According to GFN1-xTB (tight binding), Ge6SiSn5 (P3m1) has a softest optical mode frequency at q = 0 (negative if unstable) of 22.93 1/cm.